Calculated properties

## beta-Ga2O3 [C2/m], interstitial Ni, charge +2, 2 unpaired electrons
HSE06 (partly with r2SCAN force constants) + T-matrix results
remark: not checked against measurements; the defect's scattering is probably a little low; a charged defect's resonance can depend on the cell's size; leaves out scattering by the defect's spin or reorientation
lowest resonance frequency in phonon scattering from the phase shifts, including broad resonances: 2.6 THz

## NH2/NH-terminated β-Si3N4(0001) (6.0 NH2/nm², 6.0 NH/nm²), etch step (*N)2(*NH)SiCl + HF(g) → (*N)(*NH)SiClF + *NH (HF breaking the Si-N back bond (to *N)), 1.50 nm² cell
r2SCAN+rVV10 results
vibrational zero-point correction to ΔE_ads of the unreacted molecule: 0.05 eV
vibrational zero-point correction to the product energy with respect to the infinitely separated reactants: 0.12 eV

## diffusion of the pair of substitutional S and a vacancy on Si sites along the (114)[1-10] symmetric tilt grain boundary in C11b WSi2
r²SCAN results
remark: not checked against measurements
segregation energy relative to the same defect in bulk WSi2 (negative = favourable): -2.48 eV

## hexagonal molybdenum sulfide (MoS2) [P63/mmc], 2H polytype, in tension along [10-10], other stresses relaxed
r2SCAN+rVV10 results
transverse strain along [-12-10] at 30% tensile strain: -5.1 %

## α-cristobalite SiO2(101) with 4.9 single silanols per nm², surface O atom (bonded to Si, and to Ru of the adsorbate; accepting an H bond from O; 0.5 Å below the adsorbate-free surface's top heavy atom) beside the adsorbed product of the step O-Ru(EtCp)* + O3 → O-Ru(EtCpO3)* (earlier: Ru(EtCp)(dmpd) binds at O-H and loses dmpd as Hdmpd; dmpd = 2,4-dimethylpentadienyl), coverage 0.61 per nm²
r2SCAN on r2SCAN+rVV10 geometries results
remark: the product may have lower forms
Bader effective charge of oxygen in the ground state: -1.43 e
Bader charge of O with the core hole (hole charge included): -0.85 e

## bare Pt(111), reaction H2O → OH* + H* (dissociative adsorption), 1.07 nm² cell
transition-state theory on r2SCAN+rVV10 results
remark: this method missed its lab check on barriers; its electronic state is in doubt
log₁₀ of the rate of crossing the barrier from the gas, per free site, in s⁻¹, at p = 1 Torr and T = 100 °C: -2.0
log₁₀ of the rate of crossing the barrier from the gas, per free site, in s⁻¹, at p = 1 Torr and T = 200 °C: -1.1
log₁₀ of the rate of crossing the barrier from the gas, per free site, in s⁻¹, at p = 1 Torr and T = 300 °C: -0.5
log₁₀ of the rate of crossing the barrier from the gas, per free site, in s⁻¹, at p = 1 Torr and T = 400 °C: 0.0
log₁₀ of the first-order rate constant for reaction from the adsorbed state, in s⁻¹, at 100 °C: 1.2
log₁₀ of the first-order rate constant for reaction from the adsorbed state, in s⁻¹, at 200 °C: 3.4

## wurtzite GaN [P63mc], substitutional aluminum on the gallium site next to a lithium interstitial defect, charge +1, atom: Al with 4 N at 1.89 to 1.92 Å, part of the defect
r²SCAN results
ground-state partial charge on aluminum from Bader analysis: 2.41 e

## H3PO4-promoted hydrolytic Ge-H bond rupture in the GeH2(GeH3)-H germanium cluster in water, 3 further explicit waters, etchant at 1 mol/L, direct path with no adduct
ωB97M-V/C-PCM//B3LYP-D4 results
remark: this method missed its lab check
ΔG of the reactant complex vs. separated reactants (25 °C): 42.6 kJ/mol
Gibbs energy of activation Δ‡G from separated reactants (germanium–oxygen bond formation, germanium–hydrogen bond cleavage and 2 hydrogen transfers, T = 25 °C): 170.5 kJ/mol
relative Gibbs energy of the post-reaction complex (25 °C, separated reactants as zero): 40.5 kJ/mol

## interstitial O in the Ru(10-11) subsurface, the most weakly bound atom of an adsorbed layer of 10.6 O atoms/nm² (7 per cell), with the others left on the surface, most stable site 2.15 to 4.3 Å deep
BEEF-vdW on rescaled rev-vdW-DF2 geometries results
remark: the same calculation in rev-vdW-DF2 missed its lab check on pure metals
energy with respect to surface-adsorbed O: 2.75 eV

## ZnF2(101), reaction Zn* + 2 F* + 2 Hacac(g) → Zn vacancy + Zn(acac)2(g) + 2 HF(g) at a top Zn atom (originally bonded to 5 F), 1.32 nm² cell
ωB97M-V//r2SCAN+rVV10 results
remark: r2SCAN+rVV10 missed its lab check on which materials etch
total reaction energy per atom removed: 2.44 eV

## 4H-SiC, substitutional selenium on the carbon site, 4H polytype, charge +1, spin 1/2, on the hexagonal site of C, about Cs symmetry, nucleus: Si with 4 C at 1.87 to 1.90 Å, 3.14 Å from the atom with the most spin, mean of 2 alike
HSE results
remark: rough, as it's sensitive to the k-mesh; the isotropic part lacks core polarization
A_iso(²⁹Si): -19.6 MHz
anisotropic HF interaction constant b for ²⁹Si (defined by A∥ = a + 2b): -1.29 MHz

## the gas-phase abstraction Co(acac)2 + CH3 → Co(CH3C(O)CHC(CH2)O)(acac) + CH4, acac: acetylacetonate
transition-state theory with Eckart tunneling on r2SCAN-D4//ωB97X-D3(BJ) results
remark: not checked against measurements
log₁₀ of the second-order rate constant (cm³ molecule⁻¹ s⁻¹) in the infinite-pressure limit at 100 °C: -15.1
log₁₀ of the second-order rate constant (cm³ molecule⁻¹ s⁻¹) in the infinite-pressure limit at 200 °C: -14.6
log₁₀ of the second-order rate constant (cm³ molecule⁻¹ s⁻¹) in the infinite-pressure limit at 300 °C: -14.3
log₁₀ of the second-order rate constant (cm³ molecule⁻¹ s⁻¹) in the infinite-pressure limit at 400 °C: -14.0

## polar o-HfO2 with 6.25% of the cations replaced by Ba and 3.12% of the O sites left vacant as compensation, (001) film at +2% biaxial strain, one quasi-random Hf30Ba2O62 cell, lowest unconstrained path found for polarization reversal in 32 formula units
r²SCAN results
remark: not checked against measurements
polarization reversal barrier: 24.1 meV per formula unit

## chlorine ingress at the Ni/Si-terminated (111) face of NiSi, axes b < a < c, 1.3 Cl atoms/nm², from its most stable site on the surface to that 2.15 to 4.3 Å deep
rev-vdW-DF2 results
remark: not checked against measurements; a whole plane shifted sideways, so it may depend on the slab's size; rough, as the saddle is mainly a motion of other atoms; the saddle leads to a state with a displaced host atom
ZPE correction to the activation energy: 0 eV

## a regular Hf atom (as a self-trapping site) near the interface of HfO2/SiO2 on Si(001), 0.7 Å into the amorphous SiO2 from interface 2, the first interface of SiO2 with HfO2, at a site bonded to 5 O, Fermi level at the VBM of Si
HISS results
remark: one site in one model; not checked against measurements
ΔE_f for charge 0 relative to the neutral site as built: 0.00 eV

## a-Hf2Si2O5N2, reaction Si-N + HBr → Si-Br + H-N of one molecule with one Si-N bond, at the bond with the lowest transition state found
rev-vdW-DF2 on r2SCAN+rVV10 geometries results
remark: barely checked against measurements; a learned potential made the glass; probably about 0.2 eV too low, to judge by coupled cluster on molecules; the search is unsure in glasses with a metal; the molecule may have easier ways to react; the attacked bond doesn't fully break; a higher saddle may lie on the way; includes the molecule's move from another atom, where it may react more easily
activation energy E_a from the lowest-energy pre-reaction state at the bond: 0.38 eV